First-principles data

Task: estimate the HSE06 result for the lithium-calcium pair (Li_Ga–Ca_Ga) in beta-gallium oxide (charge 0, spin 1/2, on the Ga site with 4 O at a mean 1.84 Å and the Ga site with 6 O at a mean 2.00 Å, about C1 symmetry, nucleus: O with 1 O at 1.31 Å, 1 Ga at 2.18 Å and 1 Ca at 2.43 Å, with the most spin).
Answer: principal ¹⁷O hyperfine value (smallest in size) 41.7 MHz, principal ¹⁷O hyperfine value (middle in size) 45.2 MHz, principal ¹⁷O hyperfine value (largest in size) -237 MHz and core-polarization part of the isotropic ¹⁷O hyperfine coupling 77.2 MHz

Task: estimate the HSE06 result for F on O's site next to Mg on Al's site in theta-Al2O3 (C2/m) (charge -1, spin 1/2, on the O site with 3 Al at a mean 1.83 Å and the Al site with 6 O at a mean 1.93 Å, about C1 symmetry, nucleus: O with 4 Al at 1.80 to 1.98 Å, 1.8 Å from the atom with the most spin) (remark: this charge is never the stable one).
Answer: principal ¹⁷O hyperfine value (smallest in size) -73.2 MHz, principal ¹⁷O hyperfine value (middle in size) -73.8 MHz, principal ¹⁷O hyperfine value (largest in size) -89.1 MHz and core-polarization part of the isotropic ¹⁷O hyperfine coupling 2.56 MHz

Q: What does HSE06 give for the vacancy-scandium pair (V_O–Sc_Hf) in monoclinic hafnium oxide (P2_1/c, monoclinic) (charge 0, spin 1/2, on the O site with 3 Hf at a mean 2.08 Å, about C1 symmetry, nucleus: O with 2 Hf at 2.02 to 2.04 Å and 1 Sc at 2.12 Å, 3.65 Å from the atom with the most spin)?
A: The principal ¹⁷O hyperfine value (smallest in size) is -6.65 MHz, the principal ¹⁷O hyperfine value (middle in size) is -6.75 MHz, the principal ¹⁷O hyperfine value (largest in size) is -13.9 MHz and the core-polarization part of the isotropic ¹⁷O hyperfine coupling is 1.69 MHz.

Task: estimate the HSE06 result for the lanthanum-lanthanum pair (La_Hf–La_Hf) in hafnon (hafnium silicate) (charge -1, spin 1/2, about C2h symmetry, nucleus: O with 1 Si at 1.61 Å and 2 La at 2.33 to 2.38 Å, with the most spin, mean of 2 alike).
Answer: principal ¹⁷O hyperfine value (smallest in size) 22.4 MHz, principal ¹⁷O hyperfine value (middle in size) 23.3 MHz, principal ¹⁷O hyperfine value (largest in size) -106 MHz and core-polarization part of the isotropic ¹⁷O hyperfine coupling 36.5 MHz

Task: estimate the HSE06 result for the yttrium-aluminum pair (Y_Zr–Al_Zr) in HZO (Pc, monoclinic) (polar orthorhombic phase, Hf and Zr in alternate (001) planes, charge -1, spin 1/2, about C1 symmetry, nucleus: O with 1 Al at 2.00 Å, 1 Zr at 2.06 Å and 1 Hf at 2.17 Å, 2.3 Å from the atom with the most spin) (remark: this charge is never the stable one).
Answer: principal ¹⁷O hyperfine value (smallest in size) -9.99 MHz, principal ¹⁷O hyperfine value (middle in size) -10.7 MHz, principal ¹⁷O hyperfine value (largest in size) -123 MHz and core-polarization part of the isotropic ¹⁷O hyperfine coupling 32.0 MHz

Q: What does HSE06 give for an iron-for-germanium substitution (Fe_Ge) in rutile germanium dioxide (P4_2/mnm, tetragonal) (charge 0, spin 1, about D2h symmetry, nucleus: O with 3 Ge at 1.87 to 1.91 Å, 3.45 Å from the atom with the most spin, mean of 4 alike)?
A: The principal ¹⁷O hyperfine value (smallest in size) is -0.52 MHz, the principal ¹⁷O hyperfine value (middle in size) is -0.75 MHz, the principal ¹⁷O hyperfine value (largest in size) is -1.77 MHz and the core-polarization part of the isotropic ¹⁷O hyperfine coupling is 0.07 MHz.

Task: estimate the HSE06 result for the zirconium-sulfur pair (Zr_Si–S_O) in alpha-quartz silica (charge -1, spin 1/2, about C1 symmetry, nucleus: O with 2 Si at 1.61 to 1.62 Å, 3.49 Å from the atom with the most spin).
Answer: principal ¹⁷O hyperfine value (smallest in size) -10.6 MHz, principal ¹⁷O hyperfine value (middle in size) -10.7 MHz, principal ¹⁷O hyperfine value (largest in size) -13.2 MHz and core-polarization part of the isotropic ¹⁷O hyperfine coupling 0.29 MHz

Task: estimate the HSE06 result for a palladium-for-indium substitution (Pd_In) in bixbyite indium oxide (Ia-3, cubic) (charge 0, spin 1/2, on the In site with 6 O at a mean 2.18 Å, about Ci symmetry, nucleus: O with 1 Pd at 2.06 Å and 3 In at 2.17 to 2.24 Å, 2.06 Å from the atom with the most spin, mean of 2 alike).
Answer: principal ¹⁷O hyperfine value (smallest in size) -10.5 MHz, principal ¹⁷O hyperfine value (middle in size) -10.7 MHz, principal ¹⁷O hyperfine value (largest in size) -20.7 MHz and core-polarization part of the isotropic ¹⁷O hyperfine coupling 2.02 MHz

Task: estimate the HSE06 result for the tantalum-magnesium pair (Ta_Zr–Mg_Zr) in monoclinic zirconia (P2_1/c, monoclinic) (charge 0, spin 1/2, about C1 symmetry, nucleus: O with 3 Zr at 2.03 to 2.18 Å, 2.92 Å from the atom with the most spin) (remark: this charge is never the stable one).
Answer: principal ¹⁷O hyperfine value (smallest in size) 0.27 MHz, principal ¹⁷O hyperfine value (middle in size) 0.61 MHz, principal ¹⁷O hyperfine value (largest in size) -12.6 MHz and core-polarization part of the isotropic ¹⁷O hyperfine coupling 3.56 MHz

Q: What does HSE06 give for an aluminum-for-silicon substitution (Al_Si) in zirconium silicate (I4_1/amd, tetragonal) (charge +1, spin 1, about C2 symmetry, nucleus: O with 1 Si at 1.63 Å and 2 Zr at 2.12 to 2.34 Å, 2.79 Å from the atom with the most spin, mean of 2 alike) (remark: a lower, rearranged state exists)?
A: The principal ¹⁷O hyperfine value (smallest in size) is 0.34 MHz, the principal ¹⁷O hyperfine value (middle in size) is 0.49 MHz, the principal ¹⁷O hyperfine value (largest in size) is -8.80 MHz and the core-polarization part of the isotropic ¹⁷O hyperfine coupling is 2.45 MHz.

Q: What does HSE06 give for a rhenium-for-zinc substitution (Re_Zn) in zinc oxide (charge +2, spin 3/2, about Cs symmetry, nucleus: O with 1 Re at 1.98 Å and 3 Zn at 1.99 to 2.09 Å, 1.98 Å from the atom with the most spin, mean of 2 alike)?
A: The principal ¹⁷O hyperfine value (smallest in size) is -4.71 MHz, the principal ¹⁷O hyperfine value (middle in size) is -15.7 MHz, the principal ¹⁷O hyperfine value (largest in size) is -22.1 MHz and the core-polarization part of the isotropic ¹⁷O hyperfine coupling is 4.42 MHz.

Task: estimate the HSE06 result for Os on Mg's site in MgO (Fm-3m) (charge -1, spin 1/2, about D4h symmetry, nucleus: O with 5 Mg at 1.90 to 2.07 Å and 1 Os at 2.43 Å, 2.43 Å from the atom with the most spin, mean of 2 alike).
Answer: principal ¹⁷O hyperfine value (smallest in size) -130 MHz, principal ¹⁷O hyperfine value (middle in size) -130 MHz, principal ¹⁷O hyperfine value (largest in size) -179 MHz and core-polarization part of the isotropic ¹⁷O hyperfine coupling 11.7 MHz

Q: What does HSE06 give for Ge on La's site in hexagonal La2O3 (P-3m1) (charge -2, spin 1/2, about C1 symmetry, nucleus: O with 1 Ge at 1.94 Å and 3 La at 2.37 to 2.55 Å, 1.94 Å from the atom with the most spin) (remark: this charge is never the stable one)?
A: The principal ¹⁷O hyperfine value (smallest in size) is 1.82 MHz, the principal ¹⁷O hyperfine value (middle in size) is 2.47 MHz, the principal ¹⁷O hyperfine value (largest in size) is -27.8 MHz and the core-polarization part of the isotropic ¹⁷O hyperfine coupling is 7.88 MHz.

Task: estimate the HSE06 result for the zinc-tungsten pair (Zn_Ga–W_In) in IGZO (P2/m, monoclinic) (Ga and Zn ordered in rows, charge 0, spin 1, on the In site with 6 O at a mean 2.19 Å, about Cs symmetry, nucleus: O with 1 W at 2.03 Å, 1 Zn at 2.05 Å and 2 In at 2.19 to 2.24 Å, 2.03 Å from the atom with the most spin, mean of 2 alike) (remark: sensitive to the k-mesh).
Answer: principal ¹⁷O hyperfine value (smallest in size) 1.20 MHz, principal ¹⁷O hyperfine value (middle in size) 2.07 MHz, principal ¹⁷O hyperfine value (largest in size) -6.30 MHz and core-polarization part of the isotropic ¹⁷O hyperfine coupling 0.38 MHz

Task: estimate the HSE06 result for an osmium-for-titanium substitution (Os_Ti) in rutile titanium dioxide (P4_2/mnm, tetragonal) (charge +2, spin 1, about C2h symmetry, nucleus: O with 3 Ti at 1.90 to 1.97 Å, 5.44 Å from the atom with the most spin, mean of 2 alike).
Answer: principal ¹⁷O hyperfine value (smallest in size) -0.89 MHz, principal ¹⁷O hyperfine value (middle in size) -0.92 MHz, principal ¹⁷O hyperfine value (largest in size) -1.18 MHz and core-polarization part of the isotropic ¹⁷O hyperfine coupling -0.01 MHz

Q: What does HSE06 give for a nickel-for-titanium substitution (Ni_Ti) in tetragonal strontium titanate (charge -1, spin 1/2, about C1 symmetry, nucleus: O with 1 Ni at 1.92 Å, 1 Ti at 1.92 Å and 4 Sr at 2.66 to 2.79 Å, 1.92 Å from the atom with the most spin) (remark: some of the distortion may be the host's own)?
A: The principal ¹⁷O hyperfine value (smallest in size) is -5.96 MHz, the principal ¹⁷O hyperfine value (middle in size) is -12.0 MHz, the principal ¹⁷O hyperfine value (largest in size) is -12.1 MHz and the core-polarization part of the isotropic ¹⁷O hyperfine coupling is -3.06 MHz.